Computed values

According to HSE, Ge on Si's site next to Mg on Si's site in β-Si3N4 (space group P63/m) (charge -1, spin 1/2, about Cs symmetry, nucleus: N with 1 Si at 1.73 Å, 1 Ge at 1.82 Å and 1 Mg at 2.00 Å, with the most spin) has an isotropic ¹⁴N hyperfine coupling a of 25.4 MHz, an axial ¹⁴N hyperfine coupling b (A∥ = a + 2b) of 37.0 MHz, a net spin on the atom (in its Voronoi cell) of 0.766 electrons, a net s spin on the atom (in its PAW sphere) of 0.019 electrons and a net p spin on the atom (in its PAW sphere) of 0.505 electrons. At the r²SCAN molecular dynamics level, the recoil ejection of SiI from the surface of H/Si(111) (initially one H atop each surface Si) with 2.6 × 10¹⁴ cm⁻² of the H replaced by I (kick along the outward normal to the group SiI as a whole, which has 3 Si-Si bonds to the surface and whose Si lies 2.48 Å below the highest atom, 1.15 nm² cell at 0 K, one trajectory after a recoil of 29.13 eV) shows an angle of its flight from the normal (as the Si comes clear) of 5 degrees, a kinetic energy of its lateral motion (as the Si comes clear) of 0.00 eV, a kinetic energy of the slab (as the Si comes clear) of 1.02 eV and a largest displacement in the slab (as the Si comes clear) of 0.24 Å. At the DD-PBE0 on HSE06 geometries level, Si on Y's site next to a vacancy of O in cubic Y2O3 (space group Ia-3) (charge +2, spin 1/2, on the Y site with 6 O at a mean 2.28 Å, about C1 symmetry, nucleus: O with 4 Y at 2.20 to 2.36 Å, 6.06 Å from the atom with the most spin) shows an isotropic ¹⁷O hyperfine coupling a of -10.4 MHz, an axial ¹⁷O hyperfine coupling b (A∥ = a + 2b) of -1.39 MHz, a quadrupole coupling eQVzz/h of ¹⁷O of -0.74 MHz and a net spin on the atom (in its Voronoi cell) of 0.010 electrons. According to r²SCAN+rVV10, a shorted capacitor of wurtzite AlN (0001) between Ru(0001) electrodes (8 cation planes thick, hcp Ru strained to fit the film, abrupt single-domain model, with 1/3 H added for each outermost cation at its top interface) (remark: not checked against measurements; sensitive to the k-mesh; such voltages were far off in lab checks, mostly with the wrong sign) has a built-in voltage (top electron barrier minus bottom, at zero displacement field) of 0.00 V. According to r²SCAN with a full core hole, an O atom (of a hydroxyl; neighbours Ga at 2.05 Å (which has 6 O), In at 2.15 Å (6 O); H at 0.973 Å; 0.97 Å from the defect) at interstitial H (charge +1; as a hydroxyl; nearest metals Ga at 2.2 Å, In at 2.6 Å, In at 3.0 Å, Ga at 3.1 Å and In at 3.2 Å) in a-InGaO (In:Ga = 3:1) (remark: such values missed their lab check; a learned potential made the glass) has a shift of the onset of the O K-edge absorption (relative to the same atom without the defect) of 2.15 eV and a shift of the centroid of the O K-edge absorption (relative to the same atom without the defect) of 0.96 eV. At the PBEsol on HSE06 geometries level, Ti on Hf's site next to Zr on Hf's site in HfO2 (space group Pca21) (charge +1, spin 1/2, about C1 symmetry, nucleus: O with 3 Hf at 2.05 to 2.15 Å, 2.71 Å from the atom with the most spin) (remark: a lower, rearranged state exists; the electron may be partly the host's own) shows an isotropic ¹⁷O hyperfine coupling a of -4.27 MHz, an axial ¹⁷O hyperfine coupling b (A∥ = a + 2b) of -10.1 MHz, a quadrupole coupling eQVzz/h of ¹⁷O of 0.80 MHz and a net spin on the atom (in its Voronoi cell) of 0.064 electrons. At the r²SCAN+rVV10 with HSE06 band edges level, a substitutional Nb impurity at the Cd site (Nb_Cd) in hexagonal CdSe (remark: a further charge may be stable) shows a lowest stable charge of 0.00 e. According to r²SCAN molecular dynamics, the recoil ejection of TiO from the surface of initially clean TiN(100) in which N is replaced by 2 O, 1.4 per square nanometre (kick along the outward normal to the group TiO as a whole with ligands that it shared with its neighbours, which has 4 Ti-N and 4 O-Ti bonds to the surface and whose Ti lies 2.24 Å below the highest atom, 0.71 nm² cell at 0 K, one trajectory after a recoil of 12.45 eV) has a largest displacement in the slab (as the TiO comes clear) of 1.10 Å. At the r²SCAN+rVV10//rev-vdW-DF2 level, CH₃OH* → CH₂OH* + H* on acac-precovered Ir(111) (1.9 acac/nm²) (1.61 nm² cell, acac: acetylacetonate) (remark: the same calculation in rev-vdW-DF2 missed its lab check on clean surfaces' barriers) shows an activation barrier from the adsorbed reactant of 0.72 eV and a reverse activation barrier from the separately adsorbed products of 0.88 eV. According to r²SCAN, the In–Ti complex (In_Ga–Ti_Ga) in β-Ga₂O₃ (space group C2/m) (charge +1, on the Ga site with 6 O at 1.94 to 2.07 Å) has a Bader charge of O (one atom 3.3 Å from the defect's centre) of -1.23 e, a Bader charge of O (mean over 2 atoms 3.4 Å from the defect's centre) of -1.30 e, a Bader charge of O (one atom 3.5 Å from the defect's centre) of -1.30 e, a Bader charge of O (one atom 3.7 Å from the defect's centre) of -1.29 e, a Bader charge of Ga (one atom 4.1 Å from the defect's centre) of 2.00 e and a Bader charge of Ga (one atom 4.2 Å from the defect's centre) of 2.00 e. According to RPBE//rev-vdW-DF2, the reaction Cu(dmap)2* → Cu(dmap)* + dmap* on Al-terminated θ-CuAl2(001) precovered with 1.1 dmap per nm² (1.83 nm² cell, dmap: 1-dimethylamino-2-propoxide) (remark: the surface itself rearranges; it binds differently on the clean surface; the clean surface's value is doubtful) has an energy of the transition state less that on the clean surface, both relative to the gas of 1.03 eV. At the scalar-relativistic r²SCAN level, a single gas-phase pair of neutral Lu atoms (lowest electronic state found, spin-unrestricted) shows an expectation value of S² (1.5 Å apart) of 6.02, an expectation value of S² (1.6 Å apart) of 6.02, an expectation value of S² (1.8 Å apart) of 6.02, an expectation value of S² (2 Å apart) of 0.00, an expectation value of S² (2.2 Å apart) of 1.13 and an expectation value of S² (2.4 Å apart) of 6.02. According to rev-vdW-DF2, the decomposition of adsorbed BH₂N(C(CH₃)(NCH₃))(CH₃) to adsorbed BHN(C(CH₃)(NCH₃))(CH₃) and adsorbed H over Ru(101̄5) (remark: this method missed its lab check; a lower, chelated state may have been missed) has an activation barrier from the adsorbed reactant of 0.13 eV. According to HSE, N_O-H complex near the a-HfO₂/a-In₃GaZn₂O₈ interface (2.6 Å into the amorphous In3GaZn2O8 from interface 1) (remark: one site in one model; includes a wider rearrangement of the stack; its depth differs with its charge; the passivant doesn't stay bonded at the defect; a nearby site is lower; a lower state of another sort isn't counted; not checked against measurements) has a passivation reaction energy (negative if exothermic) exchanging atoms with H2 molecules (Fermi level at mid-gap of amorphous In3GaZn2O8) of -0.78 eV. At the one-shot HSE06 on r²SCAN+rVV10 orbitals and geometries level, a free-standing (-111) film of 6 cation layers cut from monoclinic (P21/c) Hf0.5Zr0.5O2 (Hf and Zr in alternate planes, with 2 H2O taken up on each face, doped with 1 Ti for Hf per 44 Å² cell, dopants in the second cation layer at the face with the higher vacuum level before doping) (remark: the same calculation in r2SCAN+rVV10 missed its lab check) shows a segregation energy from the film's middle (negative if favorable) of 0.004 eV per Ti. According to HSE06 on r²SCAN geometries, an O atom (bonded to 4 Zn; 3.12 Å from the defect) at an O vacancy (charge +2; the missing O was bonded to 4 Zn; nearest metals Zn at 2.2 Å, Zn at 2.2 Å, Zn at 2.3 Å, Zn at 2.6 Å and In at 2.9 Å) in a-InZnO (In:Zn = 1:5) (remark: such values missed their lab check; a learned potential made the glass) has a quadrupole coupling C_Q of ¹⁷O of 1.88 MHz. According to PBEsol on HSE06 geometries, Si on Hf's site next to a vacancy of O in HfZrO4 (space group Pc) (polar orthorhombic phase, Hf and Zr in alternate (001) planes, charge +1, spin 1/2, on the O site with 2 Hf and 2 Zr at a mean 2.19 Å, about C1 symmetry, nucleus: Zr with 6 O at 2.06 to 2.27 Å, 3.4 Å from the atom with the most spin) (remark: this charge is never the stable one) has a net spin on the atom (in its Voronoi cell) of 0.166 electrons. At the r²SCAN level, a substitutional Re impurity at the Al site (Re_Al) in ordered Sc₀.₁₂₅Al₀.₈₇₅N (space group Cm) (an ordered alloy, on the 2a site with 4 N neighbours at a mean 1.91 Å) (remark: this charge state isn't settled) shows a distance from the Re atom to its nearest neighbour, N (charge -2) of 2.09 Å, a displacement of the Re atom from the lattice site (charge -2) of 0.39 Å, a distance from the Re atom to its nearest neighbour, N (charge -3) of 2.11 Å and a displacement of the Re atom from the lattice site (charge -3) of 0.44 Å. At the transition-state theory on HSE06-D3(BJ)//r²SCAN+rVV10 level, the etch step (*NH)2(*O)SiF + HF(g) → (*NH)(*O)SiF2 + *NH2 (HF breaking the Si-N back bond) on amorphous Si2N2O with 1.7 NH2, 3.4 OH and 3.4 NH per nm² (at the Si that starts bonded to F at 1.59, O at 1.64, N at 1.69 and N at 1.71 Å, whose 1.71 Å bond breaks, 1.18 nm² cell) (remark: r2SCAN+rVV10 missed its lab check on barriers; a higher saddle may lie on the way; its edge-sharing tetrahedra may be unusually reactive; one patch of a glass that a learned potential made; one site of one small amorphous model; the surface is metastable, as it has a lower form) shows a log10 of the rate constant of crossing the barrier in s⁻¹ (from the adsorbed state, 25 °C) of -9.9, a log10 of the rate constant of crossing the barrier in s⁻¹ (from the adsorbed state, 250 °C) of -0.3 and a log10 of the rate constant of crossing the barrier in s⁻¹ (from the adsorbed state, 600 °C) of 4.9. At the LAK on r²SCAN geometries level, P-substituted GaN (P63mc, N-site dopant fraction 2.78%, dopant concentration 1.2×10²¹ cm⁻³) (periodic array of neutral dopants, at the undoped r2SCAN lattice, no spin-orbit coupling) (remark: not checked against measurements) shows a dopant scattering potential for electrons (rms matrix element times cell volume, between states 0.61 Å⁻¹ apart and 1.21 eV from the band edge) of 23 eV Å³. At the rev-vdW-DF2 level, CoCl₂* → CoCl* + Cl* on Si-terminated CoSi₂(111) with 16.1 Si/nm² preadsorbed (1.12 nm² cell) (remark: this method missed its lab check on clean surfaces' barriers) shows a reverse activation barrier from the separately adsorbed products of 0.97 eV, an energy of the transition state relative to the gas-phase reactant of -2.66 eV and an energy of the transition state less that on the clean surface, both relative to the gas of 0.66 eV. At the HSE level, oxygen vacancy (V_O) in low-density amorphous InGaZnO₄ (ρ = 4.75 g/cm³) (mean over sites) (remark: a learned potential made the glass; not checked against measurements; the RPA puts such levels lower in energy) shows a transition level below conduction band (+2/0) of 0.40 eV and a transition level below conduction band (+2/0, after any downhill hop at each charge) of 0.28 eV. According to transition-state theory on r²SCAN+rVV10, a single W atom adsorbed on a two-monolayer pseudomorphic W film on Ta(110) (remark: not checked against measurements; the added element's arrangement is assumed) has a rate per path of hopping in the easiest direction (25 °C) of 7e-06 s⁻¹, a rate per path of hopping in the easiest direction (100 °C) of 0.021 s⁻¹, a rate per path of hopping in the easiest direction (250 °C) of 200 s⁻¹ and a rate per path of hopping in the easiest direction (400 °C) of 32000 s⁻¹. At the r²SCAN+rVV10 level, a short-circuited Pt(111)/Hf₀.₅Zr₀.₅O₂(111)/Pt(111) capacitor with the film in the ferroelectric Pca2_1 phase (6 cation planes thick, ordered alloy, fcc Pt strained to fit the film, abrupt single-domain model, polarization counted from cubic fluorite, with W in place of all the outermost cations and 1 O added for each outermost cation at its top interface) (remark: not checked against measurements; an electrode reconstructed; sensitive to spin) shows a difference between the polarities in the two interfaces' mean electron barrier (polarized up minus down) of -0.22 eV. At the HISS level, an oxygen divacancy (V_O–V_O) in α-Al₂O₃ (space group R3̄c) (net spin 0 μB at charge +2 and 1 μB at charge +1) (remark: such values missed their lab check) shows a relaxation energy (charge +2, from the geometry of charge +1) of 1.20 eV, a Huang Rhys factor (charge +2, from the geometry of charge +1) of 18, an effective phonon energy (charge +2, along the +2/+1 configuration coordinate) of 56 meV, a relaxation energy (charge +1, from the geometry of charge +2) of 1.18 eV, a Huang Rhys factor (charge +1, from the geometry of charge +2) of 18 and an effective phonon energy (charge +1, along the +2/+1 configuration coordinate) of 55 meV. According to r²SCAN on PBEsol geometries, random substitution of aluminum by phosphorus in NiAl (space group Pm3̄m) (6.1 per 100 lattice sites, or 12% of the Al sites) has a rough share of the projected density of states at the Fermi level (on Ni) of 89 %, a rough share of the projected density of states at the Fermi level (on Al) of 8 % and a rough share of the projected density of states at the Fermi level (on P) of 3 %. According to LAK on r²SCAN geometries, a Ga atom (bonded to 4 O at 1.82 to 1.91 Å) (the higher in coupling of 2 such) in a-InGaO (In:Ga = 1:2) (defect-free, quenched sample 3) (remark: such values missed their lab check; a learned potential made the glass; the sign means little, as η is near 1) has a quadrupole coupling C_Q of ⁷¹Ga of 17.6 MHz. According to HSE06 on r²SCAN geometries, an In atom (bonded to 6 O; 3.98 Å from the defect) at an O vacancy (charge +2; the missing O was bonded to 2 In, 1 Ga and 1 Zn; nearest metals In at 2.0 Å, Zn at 2.0 Å, In at 2.4 Å, Ga at 2.6 Å and Ga at 3.6 Å) in In-Ga-Zn oxide (amorphous, 2:3:1 metal atomic ratio) (remark: such values missed their lab check, which had only other elements; a learned potential made the glass) has a quadrupole coupling C_Q of ¹¹⁵In of -166 MHz. According to r²SCAN with semicore states, a Zn atom (bonded to 4 O at 1.89 to 2.08 Å) in amorphous In-Ga-Zn oxide (In:Ga:Zn = 5:1:6) (defect-free, quenched sample 6) (remark: such values missed their lab check; a learned potential made the glass) has a quadrupole coupling C_Q of ⁶⁷Zn of 17.6 MHz. At the r²SCAN+rVV10//rev-vdW-DF2 level, CH3CH2CH3 adsorbed on Al/Cu-terminated η2-CuAl(001) (axes b < c < a) (remark: the same calculation in rev-vdW-DF2 missed its lab check on binding energies) shows a harmonic free energy of adsorption at 10 Pa (200 °C) of 0.73 eV, a harmonic free energy of adsorption at 10 Pa (300 °C) of 0.94 eV and a harmonic free energy of adsorption at 10 Pa (400 °C) of 1.14 eV. At the LAK on r²SCAN geometries level, an O atom (bonded to 3 In and 1 Zn; 2.42 Å from the defect) at an O vacancy (charge +2; the missing O was bonded to 2 In and 1 Zn; nearest metals Zn at 2.2 Å, In at 2.6 Å, In at 2.6 Å, Zn at 2.9 Å and In at 3.1 Å) in In-Ga-Zn oxide (amorphous, 3:1:2 metal atomic ratio) (remark: such values missed their lab check; a learned potential made the glass) shows a quadrupole coupling C_Q of ¹⁷O of -1.18 MHz. According to harmonic transition-state theory on optB88-vdW//rev-vdW-DF2, the elementary reaction SiI₃CH₃* → CH₃* + SiI₃* on the Sc–Si termination of ScSi(010) (indices for a cell with c < a < b) (remark: the same calculation in rev-vdW-DF2 missed its lab check on barriers; it probably has a faster way to split; only an estimate, as no saddle converged; a reactant or product has no intact minimum) has a log10 of the backward rate constant in s⁻¹ (300 °C, per site at unit coverages) of -5.5.